Calculated properties

With HSE06 hybrid DFT, we obtain for a near-interface N dangling bond back-bonded to two Si for Si3N4 on polar GaN faces (1.8 Å into the amorphous Si3N4 from interface 2, the N face, (000-1), of GaN against Si3N4, total charge 0, reaction: among the atoms of N• + H2, a step that breaks N-H and N-H and forms N-H) (remark: one path at one site in one model; an end point may not be fully relaxed; the products have a lower arrangement; not checked against measurements) an EFS relative to neutral DB + H2(g) of -0.01 eV.
With ωB97M-V//ωB97X-D3(BJ), we obtain for gaseous ZnMe(NEtMe) (name: (ethylmethylamido)(methyl)zinc) a N 2p contribution to the orbital from which the electron is removed in vertical ionisation of 75 %, a H 1s contribution to the orbital from which the electron is removed in vertical ionisation of 18 % and a root-mean-square (RMS) radius of the orbital from which the electron is removed in vertical ionization of 1.5 Å.
With r²SCAN on r²SCAN+rVV10 geometries, we obtain for the reaction Si-O + HF → Si-F + H-O of one molecule with one Si-O bond in organosilicate glass (SiCOH) in porous form (methyl:Si = 2:3, cell formula Si27C18O45H54) (at one 1.63 Å bond picked for a low product, with the attacked Si bonded to 3 O and 1 C, and the leaving O to 2 Si at an angle of 138° to the bond) (remark: not checked against measurements; the glass is a bond-switching model) an energy of the pre-reaction complex relative to the gas-phase molecule and the bare glass of -0.29 eV.
Calculations on polar orthorhombic (space group No. 29, Pca2_1) HfO2 containing Ta on 12.5% of cation sites and compensating cation-site vacancies on 3.12% of cation sites (stress-free, one quasi-random Hf27Ta4O64 cell) with r²SCAN+rVV10 (remark: not checked against measurements) yield an a of 5.216 Å, a unit-cell parameter b of 4.993 Å and a unit-cell parameter c of 5.034 Å.
With RPBE on rescaled r²SCAN geometries, we obtain for a free-standing [100] nanowire (d = 1.51 nm) of Al [Fm-3m, no. 225] (45 atoms per repeat) an electronic density of states at the Fermi energy, N(EF) of 0.368 states/(eV atom).
Calculations on interstitial H in amorphous In-Ga-Zn oxide (In:Ga:Zn = 2:3:1) with r2SCAN meta-GGA (remark: a learned potential made the glass; not checked against measurements; the RPA puts such levels lower in energy; some of its traps are shallow in r2SCAN, and may ionise in a larger cell) yield a standard deviation among samples of the (+1/-1) adiabatic transition level, each charge's most stable site of 0.18 eV.
With ωB97M-V//ωB97X-D3(BJ), we obtain for the gas-phase dissociative ionization e⁻ + InH(NMe2)2 → In(NMe2)2⁺ + H + 2 e⁻ (remark: not checked against measurements; a ground state's spin is unsure) a thermodynamic energy threshold E_thr at 0 K of 9.39 eV.
With r²SCAN+rVV10, we obtain for the reaction O-H* + HfCl4 → O-HfCl3* + HCl on amorphous Al2O3 with 7.2 OH per nm² (1.11 nm² cell) (remark: one patch of a glass that a learned potential made; other bonds change too; the slab has a lower form) a Hf–O bond length of the newly formed bond in the product of 2.03 Å.